formula & system & method & remark & reaction energy (each species adsorbed separately) [eV] \\
\hline
SiI$_{3}$OCH$_{3}$* → SiI$_{2}$OCH$_{3}$* + I* on Si-terminated HfSi(210) (b < c < a) & - & RPBE//rev-vdW-DF2 & not checked against measurements; an adsorbate has partly split & -0.83 \\
reaction SiH$_{2}$I$_{2}$* → SiH$_{2}$I* + I* on Ni/Si-terminated NiSi(111) precovered with 1.9 (EtCp) per nm² & lateral cell area: 1.54 nm² & r²SCAN+rVV10//rev-vdW-DF2 & not checked against measurements & -1.34 \\